Calculated properties

- Sn4Si4C5Ge3 (P1, triclinic): hybrid DFT (HSE06) DOS within ~0.4 eV of EF 0.070 states/eV per atom
- ZrVGe(001) slab (I4/mmm, tetragonal), 14.4 Å film: DFT (PBEsol) specific surface energy 1.92 J m-2
- B2 MnPd (Pm-3m), Bi substituting for Mn, 1 in 16: PBEsol+DMFT maximum dynamically screened moment of a d shell in the paramagnetic state 3.941 Bohr magnetons, largest instantaneous d-shell magnetic moment 4.022 Bohr magnetons
- Co2GaGe2(0001) slab (P-3m1, trigonal), 4.7 Å film: DFT (r2SCAN) mean distance to the closest neighbouring atom 2.392 Å, film thickness measured between the outermost atomic centers 3.201 Å, minimum nearest-neighbour distance 2.374 Å
- CdZn2S2Se (R3m), (11-20) surface, 7.9 Å film: DFT (LDA) (remark: doubtful: it includes the strain energy of another functional's geometry) specific surface energy 0.40 J m-2
- KRbCdCl2Br2 (Cmcm, orthorhombic): hybrid DFT (HSE06) volumetric mass density 3.329 g/cc, mean distance to the closest neighbouring atom 2.880 Å, a 7.456 Å, cell parameter along the b axis 16.78 Å, lattice constant c 7.459 Å, mean interatomic distance between rubidium and its 9 nearest neighbouring atoms 3.598 Å
- FeSn2 (I4/mcm): DFT (r2SCAN) (remark: not the ground state) net spin moment 0.71 μB per atom
- rubidium hydrogen sulfide (Cmcm, orthorhombic): DFT (PBEsol) formation enthalpy -0.80 eV/atom [experimental value: RbHS (R-3m): formation enthalpy -62.4 kcal/mol (298 K)]
- Fe3Al2 (Fdd2, orthorhombic): SevenNet-0 (machine-learned potential) formation enthalpy -0.30 eV/atom
- Sr3MgIn (Cmcm), (001) surface, 8.7 Å film: DFT (r2SCAN) (remark: doubtful) DOS within ~0.2 eV of EF 0.797 states/eV per atom
- MgZn7S7Te (P1), Bi substituting for Zn (site 3 of 7), 1 in 14: r²SCAN+SOC (remark: doubtful: it includes the strain energy of another functional's geometry) energy of substitution 3.31 eV
- BaMgRu2O8 (I-4, tetragonal): DFT (PBEsol) (remark: doubtful: the cell and its end members may not have kept one structure) mixing energy relative to BaRuO4 and MgRuO4 in the I41/a structure 90.30 meV atom⁻¹
- BaCaCu2Si2 (P-3m1, trigonal): DFT (r2SCAN) (remark: doubtful) DOS within ~0.4 eV of EF 0.529 states/eV per atom
- Au3In3BiSb2(11-20) slab (P3m1, trigonal), 9.3 Å film: DFT (PBEsol) mean distance to the closest neighbouring atom 2.804 Å, film thickness measured between the outermost atomic centers 7.960 Å, minimum nearest-neighbour distance 2.738 Å
- barium aluminum sulfide(100) slab (P4/nbm, tetragonal), 7.7 Å film: DFT (PBEsol) electron affinity (EA) 2.75 eV
- RbAgPtF6 (P312, trigonal): DFT (PBEsol) formation enthalpy -1.68 eV/atom